With HSE06, we obtain for the S_F defect (site 2 of 5) in K2HTiF7 (No. 11) (1-in-28 replacement) a lattice constant a of 6.238 Å, a lattice constant b of 6.045 Å, a lattice constant c of 9.607 Å, a mean distance from the doped site to its nearest neighbour of 1.924 Å and a change in volume per atom of 4.950 %.

With vdW-DF2, we obtain for Rb2VF4 (I4/mmm) a largest spin moment on one atom of 2.676 μB.

With PET-OMat-S (machine-learned potential), we obtain for a neutral In-on-Ga antisite (site 3 of 5) in InGa7Sb8 (Pmm2) (32-atom cell, from the pure elements) a formation energy of 0.14 eV.

With LDA, we obtain for the Ga_Al defect in Al2LaBaGe2 (No. 164) (1-in-8 replacement) (remark: doubtful: it includes the strain energy of another functional's geometry) a substitution energy of -0.21 eV.

Calculations on the antifluorite Mg2Ge(110) surface (No. 225) (d_slab = 9.0 Å) with HISS (remark: doubtful: it includes the strain energy of another functional's geometry) yield a surface energy of 0.84 J/m2.

Calculations on GaCdAsSe (No. 160) with PBEsol yield a shear modulus (Hill average) of 26.78 GPa, a Young's modulus (Hill average) of 69.84 GPa, an elastic constant C11 of 96.03 GPa, an elastic constant C12 of 38.07 GPa, an elastic constant C13 of 36.98 GPa and an elastic constant C33 of 119.5 GPa.

Calculations on the V_Na[0] defect (site 3 of 3) in Na2SO3 (No. 147) (36-atom supercell, referenced to the pure elements) with SevenNet-0 (machine-learned potential) yield a formation energy of 1.93 eV.

With HSE12s, we obtain for the V_Cu[0] defect in GaCu2LaGe (No. 107) (25-atom simulation cell) a density of states within about 0.4 eV of the Fermi level of 0.340 states/eV per atom.

With PET-OMat-S (machine-learned potential), we obtain for the Ca_Sr[0] defect (site 3 of 5) in MgCaSr14 (No. 123) (32-atom supercell, referenced to the pure elements) a formation energy of 0.02 eV.

Calculations on the V_Fe[0] defect in FeLa2LiO6 (No. 148) (40-atom supercell, referenced to the pure elements) with r2SCAN+rVV10 (remark: not the ground state; doubtful: it includes the strain energy of another functional's geometry) yield a formation energy of 10.72 eV.

With PBEsol, we obtain for the RhRuZrMg(110) surface (No. 216) (d_slab = 8.9 Å) a work function of 4.31 eV.

Calculations on a neutral C interstitial in Hf4C3O (Cmmm) (32-atom cell) with MS-PBEl yield a density of states within about 0.4 eV of the Fermi level of 0.211 states/eV per atom.

Calculations on Ba substituting for Ca in CaB2H8 (P42/m) (1 in 4) with AM05 yield a computed widest gap near the Fermi level of 4.971 eV and a computed gap between filled and empty levels of 4.971 eV.

With MS0, we obtain for the (11-20) surface of HgGeSe (P3m1) (5.9 Å film) (remark: doubtful: it includes the strain energy of another functional's geometry) a surface energy of 0.14 J/m2.

With HSE06, we obtain for a neutral Ag interstitial in CaLa2Ag6 (P6/mmm) (27-atom cell, from the pure elements) (remark: doubtful: it includes the strain energy of another functional's geometry) a formation energy of 0.29 eV.

With HSE06, we obtain for Ga substituting for Sn (site 1 of 2) in MgZnSn2As4 (I-4) (1 in 10) a computed gap between filled and empty levels of 0.000 eV.

Calculations on the Sb_Nb defect in NbTe5 (No. 63) (1-in-6 replacement) with HSE06+D3(BJ) yield a density of states within about 0.4 eV of the Fermi level of 0.304 states/eV per atom.

With HSE06, we obtain for Au4Ta (No. 139) a density of states within about 0.4 eV of the Fermi level of 0.364 states/eV per atom.

With PET-OMat-S (machine-learned potential), we obtain for the V_P[0] defect (site 2 of 7) in Ga4B3P7 (No. 8) (42-atom supercell, referenced to the pure elements) a formation energy of 2.81 eV.

With r2SCAN+D3(BJ)-ATM, we obtain for the Bi_S defect (site 2 of 3) in Nb2PdS6 (No. 12) (1-in-18 replacement) a substitution energy of 2.08 eV.

With revM06, we obtain for the Cs_i[0] defect in AlHgCsF6 (No. 149) (27-atom simulation cell) a computed widest gap near the Fermi level of 3.639 eV, a computed gap between filled and empty levels of 3.071 eV, a net spin moment of the cell of 1 μB and a largest spin moment on one atom of 0.505 μB.

Calculations on Pb substituting for In (site 1 of 2) in Pd12In3Sn (P4/mmm) (1 in 6) with PET-OMAD-S (machine-learned potential) yield a substitution energy of 0.58 eV.

Calculations on CrTaP (No. 189) with PBEsol yield a magnetic moment of 0.06 μB/atom.

With HSE06, we obtain for the CrP2(100) surface (No. 12) (d_slab = 7.1 Å) (remark: doubtful: it includes the strain energy of another functional's geometry) a surface energy of 1.72 J/m2.

Calculations on the Y3As2Bi(10-10) surface (No. 164) (d_slab = 7.2 Å) with r2SCAN+SOC (remark: doubtful: it includes the strain energy of another functional's geometry) yield a surface energy of 1.61 J/m2.

Calculations on PtTiO4 (No. 109) with PBEsol yield a volume of 10.6 Å³/atom.

With SOGGA11, we obtain for Cd substituting for In in SrHg2In2 (I4/mmm) (1 in 10) (remark: doubtful: it includes the strain energy of another functional's geometry) a substitution energy of 0.07 eV.

Calculations on Ge substituting for Sn in Ni2SnAs (Pmmn) (1 in 8) with SevenNet-l3i5 (machine-learned potential) yield a substitution energy of 0.19 eV.

With SG4, we obtain for PbNa2GeSe4 (No. 8) a computed widest gap near the Fermi level of 1.318 eV and a computed gap between filled and empty levels of 1.318 eV.

With PBEsol, we obtain for LaFe5Al7 (C2) a density of states within about 0.4 eV of the Fermi level of 0.697 states/eV per atom, a spin polarisation near the Fermi level of -16.69 % and a largest spin moment on one atom of 2.010 μB.

With WC, we obtain for the SnScSr(100) surface (No. 129) (d_slab = 4.8 Å) a work function of 2.61 eV.

With HSE06, we obtain for the Zr_Nb defect in C15 Cr2Nb (1-in-8 replacement) a density of states within about 0.4 eV of the Fermi level of 0.602 states/eV per atom.